Task: estimate the r2SCAN result for a germanium-on-sulfur substitution (Ge_S) in zinc-blende cadmium sulphide (space group F-43m) (substituted fraction x = 1/16) (remark: doubtful).
Answer: maximum site-projected spin moment 0.507 μB